{"formula": "Al5GeH18", "sg": "Cm", "case": "middle pair", "xc": "PBEsol", "minimum distance between the two germanium atoms [Å]": 4.200}
{"formula": "Ti2Pt6Si7Ge", "sg": "P1", "case": "far pair", "xc": "r2SCAN", "minimum distance between the two germanium atoms [Å]": 4.150}